Within r2SCAN meta-GGA, neutral v<sub>H</sub> (site 2 of 2) in tetragonal Mg<sub>2</sub>CoH<sub>5</sub> (32-atom host supercell) is found to have a mean outward displacement of first-shell atoms from the defect site of 0.045 Å and a largest displacement magnitude among host-lattice atoms of 0.120 Å.
Within OFR2, Ge<sub>6</sub>Se<sub>5</sub>S [Imm2] (remark: doubtful: it includes the strain energy of another functional's geometry) is found to have a mixing energy relative to GeS and GeSe in the Amm2 structure of 3.328 meV/atom.
Within r2SCAN meta-GGA, MgAg<sub>2</sub>SnTe<sub>4</sub> [I-42m] is found to have a volume of 33.6 A^3/atom.
Within HSE06 hybrid DFT, neutral Sn<sub>Ni</sub> in Ni<sub>3</sub>Sn<sub>7</sub> [Im-3m] (40-atom host supercell) (remark: doubtful) is found to have a D(E) averaged from about 0.4 eV below to about 0.4 eV above E<sub>F</sub> of 0.368 states/eV per atom.
Lu4ZrTi3O14 [R-3m] was studied in r2SCAN meta-GGA (remark: doubtful: the cell and its end members may not have kept one structure), where its mixing energy relative to Lu<sub>2</sub>Ti<sub>2</sub>O<sub>7</sub> and Lu<sub>2</sub>Zr<sub>2</sub>O<sub>7</sub> in the Fd-3m structure equals 0.889 meV/atom.
Ta<sub>10</sub>BiSb [C2/m] was studied in r2SCAN meta-GGA, where its density equals 15.87 g/cm3, its ⟨d<sub>NN</sub>⟩ equals 2.861 Å, its unit cell dimension a equals 9.263 Å, its unit-cell parameter b equals 7.058 Å, its cell parameter along the c axis equals 7.126 Å and its lattice parameter β (conventional cell) equals 106.0 deg.
The (11-20) face of ordered Mg<sub>2</sub>PtIn<sub>0.5</sub>Al<sub>0.5</sub> [P-6m2] (11.2 Å thick layer) was studied in SG4, where its work function equals 4.19 eV.
Ca<sub>3</sub>Zr<sub>3</sub>Te<sub>3</sub>S<sub>2</sub>O<sub>16</sub> [P1] (middle dopant–dopant configuration) was studied in AM05 (remark: doubtful: it includes the strain energy of another functional's geometry), where its energy of the pair relative to the two isolated defects equals -0.147 eV.
Hf<sub>2</sub>ZrSnS<sub>8</sub> [Pm] was studied in rev-vdW-DF2, where its hole eff. mass (directional harmonic avg.) equals 0.681 m₀.
Within r2SCAN+rVV10, the (100) surface of La2OSe2 [Cmc21] (6.2 Å film) is found to have a specific surface energy of 1.04 J/m^2.
Y substituting for La in LaIrAl6 [P4/mmm] (1 in 4) was studied in optB88-vdW (remark: doubtful: it includes the strain energy of another functional's geometry), where its energy of substitution equals 0.47 eV.
Within DFT (PBEsol), Ag<sub>Pd</sub> in PdAu<sub>2</sub>Sn<sub>3</sub> [R-3c] (1 out of 4) is found to have a D(E) averaged from about 0.4 eV below to about 0.4 eV above E<sub>F</sub> of 0.358 states/eV per atom.
The (1 0 0) face of ZrTaCoSi<sub>2</sub> [I-4m2] (7.5 Å thick layer) was studied in PET-OMat-S (machine-learned potential), where its specific surface energy equals 1.87 J/m^2.
Within DFT (PBEsol), Co<sub>6</sub>Ga<sub>5</sub>Ge [Cmmm] is found to have a wavenumber of the lowest-lying optical phonon at the Brillouin zone centre (negative if imaginary) of 104.2 cm-1.
ordered Cd<sub>0.2</sub>Zn<sub>0.8</sub>Se<sub>0.2</sub>Te<sub>0.8</sub> [Cm] was studied in HSE06@PBE, where its calculated largest spacing between adjacent energy levels near the Fermi level equals 1.131 eV and its calculated HOMO-LUMO energy gap ΔE<sub>HL</sub> equals 1.131 eV.
Within PBEsol+SOC, As substituting for Ge in Ni2GeO4 [Fd-3m] (1 in 4) is found to have a net μ<sub>spin</sub> per cell of 15.02 Bohr magnetons, a maximum site-projected spin moment of 1.503 Bohr magnetons and a maximum absolute local orbital moment of 0.145 Bohr magnetons.
Ga<sub>Sn</sub> (site 2 of 4) in Sn<sub>2</sub>Si<sub>2</sub>Ge<sub>3</sub> [Cm] (1 out of 12) was studied in r2SCAN meta-GGA, where its unit cell dimension a equals 7.159 Å, its unit-cell parameter b equals 4.132 Å, its cell parameter along the c axis equals 23.77 Å, its mean dopant-site bond length (CN = 4) equals 2.430 Å and its lattice volume change on a per-atom basis equals -1.256 %.
Nb2CrCo [P4/mmm] was studied in r2SCAN meta-GGA (remark: doubtful: a missing or small moment may come from starting with too little spin, or none), where its volume equals 14.3 A^3/atom.
Li<sub>Mg</sub> in ordered Mg<sub>0.5</sub>Zn<sub>0.5</sub>Ag [Fm-3m] (1 out of 8) was studied in r2SCAN+SOC, where its D(E) averaged from about 0.4 eV below to about 0.4 eV above E<sub>F</sub> equals 0.267 states/eV per atom.
Bi substituting for As in chalcopyrite ZnSiAs2 [I-42d] (1 in 16) was studied in DFT-LDA (remark: doubtful: it includes the strain energy of another functional's geometry), where its energy of substitution equals 1.36 eV.
Within optPBE-vdW, ScPdCu<sub>2</sub>Ni<sub>2</sub> [Imm2] is found to have a volume of 13.5 A^3/atom.
Within r2SCAN meta-GGA, the (010) surface of ScNb2B4 [Immm] (8.4 Å film) is found to have a work function of 4.25 eV.
Within PET-OMAD-S (machine-learned potential), Sn substituting for Ti in L12 TiPd3 [Pm-3m] (1 in 8) is found to have an energy of substitution of 0.60 eV.
Zr<sub>Sc</sub> (site 2 of 4) in YSc<sub>4</sub>InN<sub>6</sub> [Pm] (1 out of 16) was studied in HSE06 hybrid DFT (remark: doubtful: it includes the strain energy of another functional's geometry), where its energy of substitution equals 0.32 eV.